First-principles data

crystal, symmetry, system, functional, remark, result
BN, F-43m, "interstitial Na, in the growth that favours it most, with chemical potentials relative to the elements of 0 eV for Na", r²SCAN with HSE06 band edges, a lower state may be missing; not checked against measurements, formation energy at the VBM for charge state +1 10.52 eV; formation energy at the VBM for charge state 0 15.30 eV; defect formation enthalpy with the Fermi energy at midgap 13.42 eV
cubic Y2O3, Ia-3, "Pt on Y's site, on the 24d site with 6 O neighbours at a mean 2.28 Å, in the growth that favours it most, with chemical potentials relative to the elements of 0 eV for Pt and -7.67 eV for Y", r²SCAN with HSE06 band edges, not checked against measurements, formation energy at the VBM for charge state +3 -1.86 eV; formation energy at the VBM for charge state +2 -1.47 eV; formation energy at the VBM for charge state +1 -0.27 eV; formation energy at the VBM for charge state 0 2.32 eV; formation energy at the VBM for charge state -1 4.96 eV; formation energy at the VBM for charge state -2 8.94 eV
α-Si3N4, P31c, "Ca on Si's site, on the 6c site with 4 N neighbours at a mean 1.74 Å, in the growth that favours it most, with chemical potentials relative to the elements of -2.39 eV for Ca and -1.6 eV for Si", r²SCAN with HSE06 band edges + a polaron self-interaction correction, not converged with the cell's size; not checked against measurements, formation energy at the VBM for charge state -1 7.18 eV; defect formation enthalpy with the Fermi energy at midgap 4.11 eV
tetragonal BaTiO3, P4mm, "Sb on Ba's site, in the growth that favours it most, with chemical potentials relative to the elements of 0 eV for Sb and -4.52 eV for Ba", r²SCAN with HSE06 band edges, the perfect host is probably unstable at 0 K; not converged with the cell's size; not checked against measurements, formation energy at the VBM for charge state +2 -2.78 eV
cristobalite-like GeSe2, I-42d, "Sb on Se's site, in the growth that favours it most, with chemical potentials relative to the elements of -0.09 eV for Sb and -0.42 eV for Se", r²SCAN+rVV10 with HSE06 band edges, not checked against measurements, formation energy at the VBM for charge state +1 0.26 eV; formation energy at the VBM for charge state 0 1.02 eV; formation energy at the VBM for charge state -1 2.61 eV; defect formation enthalpy with the Fermi energy at midgap 1.02 eV
wurtzite cadmium selenide, -, "C_Se center, at the chemical-potential limit giving the lowest formation energy, Δμ(C) = 0 eV, Δμ(Se) = -1.45 eV (elemental references)", r²SCAN+rVV10 with HSE06 band edges, not checked against measurements, formation energy at the VBM for charge state +3 4.49 eV; formation energy at the VBM for charge state +2 4.50 eV; formation energy at the VBM for charge state +1 4.88 eV; formation energy at the VBM for charge state 0 5.01 eV; formation energy at the VBM for charge state -1 5.71 eV; formation energy at the VBM for charge state -2 7.22 eV
cubic aluminum arsenide, -, "Ta_i center, under the most favourable growth conditions for the dopant, Δμ_Ta = -0.38 eV relative to the elemental phase", r²SCAN with HSE06 band edges, a lower state may be missing; an unsure finite-size correction; not checked against measurements, formation energy at the VBM for charge state +4 2.44 eV; formation energy at the VBM for charge state +3 1.95 eV
3C-silicon carbide, "F-43m, No. 216", "P_C center, at the chemical-potential limit giving the lowest formation energy, Δμ(P) = -0.11 eV, Δμ(C) = -0.34 eV (elemental references)", r²SCAN with HSE06 band edges, not converged with the cell's size; not checked against measurements, formation energy at the VBM for charge state +1 -0.09 eV; defect formation enthalpy with the Fermi energy at midgap 1.02 eV
zinc-blende InSb, F-43m, "interstitial Ta, in the growth that favours it most, with chemical potentials relative to the elements of -0.11 eV for Ta", r²SCAN+rVV10 with HSE06 band edges, an unsure finite-size correction; a lower state may be missing; not checked against measurements, formation energy at the VBM for charge state +3 3.37 eV; formation energy at the VBM for charge state +2 3.04 eV; defect formation enthalpy with the Fermi energy at midgap 3.40 eV
zinc-blende GaAs, F-43m, "Ag on Ga's site, in the growth that favours it most, with chemical potentials relative to the elements of 0 eV for Ag and -0.9 eV for Ga", r²SCAN with HSE06 band edges, not checked against measurements, formation energy at the VBM for charge state 0 1.81 eV; formation energy at the VBM for charge state -1 2.17 eV; formation energy at the VBM for charge state -2 2.80 eV; defect formation enthalpy with the Fermi energy at midgap 1.44 eV
tetragonal lead titanium oxide, "P4mm, No. 99", "Sn_Ti center, at the chemical-potential limit giving the lowest formation energy, Δμ(Sn) = -3.41 eV, Δμ(Ti) = -7.96 eV (elemental references)", r²SCAN with HSE06 band edges, not checked against measurements, formation energy at the VBM for charge state 0 0.50 eV; defect formation enthalpy with the Fermi energy at midgap 0.50 eV
Pb2ZrTiO6, R3m, "interstitial W, in the growth that favours it most, with chemical potentials relative to the elements of -2.56 eV for W", r²SCAN with HSE06 band edges, a lower state may be missing; not checked against measurements, formation energy at the VBM for charge state -1 10.64 eV; formation energy at the VBM for charge state -2 14.06 eV
hexagonal La2O3, P-3m1, "Y on La's site, in the growth that favours it most, with chemical potentials relative to the elements of -0.51 eV for Y and 0 eV for La", r²SCAN with HSE06 band edges, not checked against measurements, formation energy at the VBM for charge state +2 -1.25 eV; formation energy at the VBM for charge state 0 0.38 eV; defect formation enthalpy with the Fermi energy at midgap 0.38 eV
ordered In0.25Al0.75P, "P-43m, No. 215", "Ag_Al center, ordered alloy, at the chemical-potential limit that minimizes the defect formation energy, μ_Ag = 0 eV and μ_Al = -1.42 eV referenced to the elements", r²SCAN with HSE06 band edges + a polaron self-interaction correction, not checked against measurements, formation energy at the VBM for charge state -1 2.90 eV; defect formation enthalpy with the Fermi energy at midgap 1.70 eV
bixbyite indium sesquioxide, -, "P_i center, under the most favourable growth conditions for the dopant, Δμ_P = -1.35 eV relative to the elemental phase", r²SCAN with HSE06 band edges + a hydrogenic model with r²SCAN's band mass, a lower state may be missing; not checked against measurements, formation energy at the VBM for charge state +2 -1.46 eV; formation energy at the VBM for charge state +1 1.04 eV; formation energy at the VBM for charge state 0 3.62 eV
2H-tungsten disulphide, -, "Rh_W center, using elemental reference phases for the atomic chemical potentials", HSE06, a lower state may be missing; a hybrid suits this metal reservoir poorly; not checked against measurements, formation energy at the VBM for charge state -2 5.93 eV
zinc-blende ZnSe, F-43m, "Na on Zn's site, in the growth that favours it most, with chemical potentials relative to the elements of -1.93 eV for Na and -1.64 eV for Zn", r²SCAN with HSE06 band edges, not checked against measurements, formation energy at the VBM for charge state +1 2.08 eV; formation energy at the VBM for charge state -1 1.81 eV; defect formation enthalpy with the Fermi energy at midgap 0.60 eV
cubic cadmium(II) sulfide, "F-43m, No. 216", "Si_i center, under the most favourable growth conditions for the dopant, Δμ_Si = 0 eV relative to the elemental phase", r²SCAN with HSE06 band edges, a lower state may be missing; the guest may have taken a host atom's site; not checked against measurements, formation energy at the VBM for charge state +2 0.01 eV; defect formation enthalpy with the Fermi energy at midgap 2.12 eV
Ta3N5, Cmcm, "interstitial C, in the growth that favours it most, with chemical potentials relative to the elements of 0 eV for C", r²SCAN with HSE06 band edges, a lower state may be missing; not checked against measurements, formation energy at the VBM for charge state +4 -3.72 eV; formation energy at the VBM for charge state +2 -0.23 eV; formation energy at the VBM for charge state +1 1.78 eV; formation energy at the VBM for charge state 0 3.47 eV; formation energy at the VBM for charge state -1 5.31 eV; formation energy at the VBM for charge state -2 6.98 eV
ordered Ga0.125Al0.875N, "Cm, No. 8", "C_Ga center, ordered alloy, at the chemical-potential limit that minimizes the defect formation energy, μ_C = 0 eV and μ_Ga = -0.27 eV referenced to the elements", r²SCAN with HSE06 band edges, not checked against measurements, formation energy at the VBM for charge state +1 2.13 eV; formation energy at the VBM for charge state 0 5.92 eV; formation energy at the VBM for charge state -1 9.92 eV; defect formation enthalpy with the Fermi energy at midgap 4.75 eV
2H-WSe2, P63/mmc, "Pd on W's site, in the growth that favours it most, with chemical potentials relative to the elements of -0.55 eV for Pd and -1.41 eV for W", r²SCAN+rVV10 with HSE06 band edges, the defect may not keep this charge in a larger cell; not checked against measurements, formation energy at the VBM for charge state -3 6.75 eV
ferroelectric lithium tantalate, "R3c, No. 161", "N_i center, using elemental reference phases for the atomic chemical potentials", HSE06, a lower state may be missing; not checked against measurements, formation energy at the VBM for charge state -3 16.44 eV
w-indium(III) nitride, -, "As_N center, at chemical potentials of -0.78 eV (As) and -0.2 eV (N) with respect to the elemental reference phases", r²SCAN with HSE06 band edges, an unsure finite-size correction; not checked against measurements, formation energy at the VBM for charge state +2 1.74 eV; formation energy at the VBM for charge state 0 1.83 eV
diamond cubic Si, Fd-3m, "Te on Si's site, in the growth that favours it most, with chemical potentials relative to the elements of -0.21 eV for Te and 0 eV for Si", r²SCAN with HSE06 band edges, not checked against measurements, formation energy at the VBM for charge state +2 0.84 eV; formation energy at the VBM for charge state +1 1.48 eV; formation energy at the VBM for charge state 0 2.42 eV; defect formation enthalpy with the Fermi energy at midgap 1.98 eV
sinoite (disilicon dinitride oxide), -, "Ce_Si center, at the chemical-potential limit giving the lowest formation energy, Δμ(Ce) = -3.86 eV, Δμ(Si) = -1.6 eV (elemental references)", r²SCAN with HSE06 band edges, not converged with the cell's size; not checked against measurements, formation energy at the VBM for charge state 0 4.33 eV; formation energy at the VBM for charge state -1 8.11 eV; formation energy at the VBM for charge state -2 14.25 eV; defect formation enthalpy with the Fermi energy at midgap 4.33 eV
rhombohedral molybdenum(IV) sulfide, -, "Mg_Mo center, using elemental reference phases for the atomic chemical potentials", HSE06, a hybrid suits this metal reservoir poorly; not checked against measurements, formation energy at the VBM for charge state 0 3.93 eV; formation energy at the VBM for charge state -3 6.11 eV
Dy2O3, Ia-3, "Si on Dy's site, on the 24d site with 6 O neighbours at a mean 2.28 Å, in the growth that favours it most, with chemical potentials relative to the elements of 0 eV for Si and -2.05 eV for Dy", r²SCAN with HSE06 band edges, the guest's 4f shell is frozen; not checked against measurements, formation energy at the VBM for charge state +1 -1.75 eV; defect formation enthalpy with the Fermi energy at midgap 0.98 eV
alpha-gallium(III) nitride, -, "Pt_i center, under the most favourable growth conditions for the dopant, Δμ_Pt = -1.36 eV relative to the elemental phase", r²SCAN with HSE06 band edges, a lower state may be missing; an unsure finite-size correction; not checked against measurements, formation energy at the VBM for charge state +4 5.96 eV; formation energy at the VBM for charge state +3 6.19 eV
orthorhombic perovskite lead zirconium oxide, "Pbam, No. 55", "Ag_Pb center, Wyckoff site 4h, coordinated by 8 O at an average distance of 2.73 Å, under the growth conditions most favorable for the defect, Δμ_Ag = 0 eV and Δμ_Pb = -1.39 eV relative to the elements", r²SCAN with HSE06 band edges, not checked against measurements, formation energy at the VBM for charge state +1 1.11 eV; formation energy at the VBM for charge state 0 1.88 eV; formation energy at the VBM for charge state -1 2.39 eV; formation energy at the VBM for charge state -2 6.26 eV; formation energy at the VBM for charge state -3 9.55 eV; defect formation enthalpy with the Fermi energy at midgap 0.46 eV
α-gallia, -, "Al_i center, under the most favourable growth conditions for the dopant, Δμ_Al = -3.27 eV relative to the elemental phase", r²SCAN with HSE06 band edges, a lower state may be missing; an unsure finite-size correction; not checked against measurements, formation energy at the VBM for charge state +3 -7.11 eV; defect formation enthalpy with the Fermi energy at midgap -0.15 eV
baddeleyite (zirconium oxide), -, "Ge_Zr center, at the chemical-potential limit giving the lowest formation energy, Δμ(Ge) = -3.38 eV, Δμ(Zr) = -9.04 eV (elemental references)", r²SCAN with HSE06 band edges, not checked against measurements, formation energy at the VBM for charge state +2 -0.22 eV; formation energy at the VBM for charge state 0 1.42 eV; formation energy at the VBM for charge state -1 5.39 eV; formation energy at the VBM for charge state -2 8.90 eV; defect formation enthalpy with the Fermi energy at midgap 1.42 eV
zinc-blende Ge0.5Si0.5, "F-43m, No. 216", "Au_i center, under the most favourable growth conditions for the dopant, Δμ_Au = -0.02 eV relative to the elemental phase", r²SCAN with HSE06 band edges, a lower state may be missing; not checked against measurements, formation energy at the VBM for charge state +1 2.33 eV; formation energy at the VBM for charge state 0 3.04 eV; defect formation enthalpy with the Fermi energy at midgap 2.88 eV